According to r2SCAN+rVV10, Zr$_{2}$NBr$_{2}$ (P$\bar{3}$m1, #164) has a calculated energy band gap of 0.00 eV.
According to DFT-HSE06, NaSbF$_{6}$ (R$\bar{3}$, #148) has a calculated energy band gap of 7.79 eV.
According to DFT-HSE06, Zn$_{4}$NaP$_{3}$ (R$\bar{3}$m, #166) has a calculated energy band gap of 1.17 eV.
According to DFT-HSE06, Sn$_{4}$AuCs$_{3}$ (Pmmn, #59) has a calculated energy band gap of 1.03 eV.
According to DFT-HSE06, BaThO3 (Imma) has a calculated energy band gap of 5.11 eV.
According to DD-r2SCANH with spin-orbit coupling, matlockite-type BaHCl has a calculated energy band gap of 5.55 eV.
According to r2SCAN+U, MoLiRbO$_{4}$ (P3, #143) has a calculated energy band gap of 4.67 eV.
At the DFT-HSE06 level, NaLaO$_{3}$H$_{2}$ (Fmmm, #69) shows a calculated energy band gap of 4.47 eV.